Calculated properties

r2SCAN on HSE06 geometries predicts that In on Hf's site next to interstitial H in monoclinic HfO2 (P21/c) (charge -1, spin 1/2, about C1 symmetry, nucleus: O with 4 Hf at 2.12 to 2.28 Å, 2.14 Å from the atom with the most spin) (remark: this charge is never the stable one; the sign means little, as η is near 1) has a ¹⁷O quadrupole coupling constant of -0.35 MHz.

DD-PBE0 on HSE06 geometries gives Al on Zr's site next to C on O's site in HfZrO4 (Pc) (polar orthorhombic phase, Hf and Zr in alternate (001) planes, charge 0, spin 1/2, on the O site with 1 Hf and 2 Zr at a mean 2.11 Å, about C1 symmetry, nucleus: O with 1 Zr at 2.03 Å and 2 Hf at 2.04 to 2.12 Å, 3.07 Å from the atom with the most spin) (remark: the sign means little, as η is near 1) a ¹⁷O quadrupole coupling constant of -0.62 MHz.

r2SCAN on HSE06 geometries gives the Ga-Ge pair (Ga_{Al}–Ge_{Al}) in corundum (alumina) (charge 0, spin 1/2, about C3 symmetry, nucleus: O with 3 Al at 1.83 to 1.96 Å and 1 Ge at 1.97 Å, 1.97 Å from the atom with the most spin, mean of 3 alike) (remark: this charge is never the stable one) a ¹⁷O quadrupole coupling constant of 2.50 MHz and a ∫(ρ↑ − ρ↓) dV over the atom's Voronoi cell of 0.120 electrons.

r2SCAN on HSE06 geometries gives the N-vacancy pair (N_{O}–v_{Y}) in cubic yttrium oxide (charge -3, spin 1/2, on the Y site with 6 O at a mean 2.28 Å, about C1 symmetry, nucleus: O with 4 Y at 2.23 to 2.43 Å, 2.87 Å from the atom with the most spin) a ¹⁷O quadrupole coupling constant of 0.72 MHz and a ∫(ρ↑ − ρ↓) dV over the atom's Voronoi cell of 0.019 electrons.

r2SCAN on HSE06 geometries gives the B-O pair (B_{Si}–O_{N}) in sinoite (disilicon dinitride oxide) (charge +1, spin 1/2, about C1 symmetry, nucleus: O with 2 Si at 1.65 Å, part of the defect, 2.98 Å from the atom with the most spin) a ¹⁷O quadrupole coupling constant of -4.58 MHz and a ∫(ρ↑ − ρ↓) dV over the atom's Voronoi cell of 0.000 electrons.

r2SCAN on HSE06 geometries predicts that Si on Hf's site next to Y on Hf's site in HfSiO4 (I41/amd) (charge 0, spin 1/2, about Cs symmetry, nucleus: O with 1 Si at 1.61 Å and 2 Hf at 2.12 to 2.27 Å, 2.7 Å from the atom with the most spin, mean of 2 alike) (remark: a lower, rearranged state exists; the sign means little, as η is near 1) has a ¹⁷O quadrupole coupling constant of 2.36 MHz.

r2SCAN on HSE06 geometries gives the Fe-S pair (Fe_{Ga}–S_{O}) in β-gallium oxide (charge 0, spin 5/2, on the O site with 3 Ga at a mean 1.91 Å and the Ga site with 6 O at a mean 2.00 Å, about C1 symmetry, nucleus: O with 3 Ga at 1.88 to 2.10 Å and 1 Fe at 2.10 Å, 2.1 Å from the atom with the most spin) a ¹⁷O quadrupole coupling constant of -2.66 MHz and a ∫(ρ↑ − ρ↓) dV over the atom's Voronoi cell of 0.093 electrons.

r2SCAN on HSE06 geometries gives Ga on Mg's site next to Li on Mg's site in MgO (Fm-3m) (charge -1, spin 1/2, about C2v symmetry, nucleus: O with 1 Ga at 2.03 Å, 4 Mg at 2.07 to 2.10 Å and 1 Li at 2.21 Å, 2.03 Å from the atom with the most spin, mean of 2 alike) (remark: this charge is never the stable one) a ¹⁷O quadrupole coupling constant of -2.22 MHz and a ∫(ρ↑ − ρ↓) dV over the atom's Voronoi cell of 0.065 electrons.

r2SCAN on HSE06 geometries gives Fe replacing Ti in rutile (titanium dioxide) (charge -1, spin 5/2, about D2h symmetry, nucleus: O with 2 Ti at 1.90 to 1.91 Å and 1 Fe at 2.02 Å, 2.02 Å from the atom with the most spin, mean of 2 alike) a ¹⁷O quadrupole coupling constant of -1.99 MHz and a ∫(ρ↑ − ρ↓) dV over the atom's Voronoi cell of 0.082 electrons.

r2SCAN on HSE06 geometries predicts that the Al-N pair (Al_{Ge}–N_{O}) in rutile germanium dioxide (P4_2/mnm) (charge +1, spin 1/2, about C1 symmetry, nucleus: O with 2 Ge at 1.85 to 1.87 Å and 1 Al at 1.92 Å, 2.39 Å from the atom with the most spin) (remark: this charge is never the stable one) has a ¹⁷O quadrupole coupling constant of 5.97 MHz and a ∫(ρ↑ − ρ↓) dV over the atom's Voronoi cell of 0.079 electrons.

HSE predicts that the Mg-H pair (Mg_{Zr}–H_{i}) in monoclinic zirconia (P2_1/c) (charge 0, spin 1/2, about C1 symmetry, nucleus: O with 1 Mg at 2.12 Å and 3 Zr at 2.15 to 2.26 Å, 2.61 Å from the atom with the most spin) (remark: this charge is never the stable one; the sign means little, as η is near 1) has a ¹⁷O quadrupole coupling constant of -0.75 MHz and an asymmetry of the EFG tensor of 0.97.

r2SCAN on HSE06 geometries gives Tc on Zn's site in wurtzite ZnO (P63mc) (charge +3, spin 1, about C3v symmetry, nucleus: O with 4 Zn at 1.90 to 2.00 Å, 4.36 Å from the atom with the most spin, mean of 6 alike) a ¹⁷O quadrupole coupling constant of -0.80 MHz and a ∫(ρ↑ − ρ↓) dV over the atom's Voronoi cell of 0.004 electrons.

r2SCAN on HSE06 geometries gives Mg on Si's site next to Sn on Si's site in alpha-quartz SiO2 (P3221) (charge -1, spin 1/2, about C1 symmetry, nucleus: O with 2 Si at 1.61 to 1.63 Å, 4.64 Å from the atom with the most spin) (remark: HSE06, which gave the structure, may spread the hole too far) a ¹⁷O quadrupole coupling constant of -4.96 MHz and a ∫(ρ↑ − ρ↓) dV over the atom's Voronoi cell of 0.026 electrons.

r2SCAN on HSE06 geometries predicts that Fe replacing La in hexagonal lanthanum oxide (charge +3, spin 2, about C1 symmetry, nucleus: O with 1 Fe at 1.71 Å and 3 La at 2.63 to 2.87 Å, 1.71 Å from the atom with the most spin) (remark: this charge is never the stable one; a lower, rearranged state exists) has a ¹⁷O quadrupole coupling constant of -5.26 MHz and a ∫(ρ↑ − ρ↓) dV over the atom's Voronoi cell of 0.204 electrons.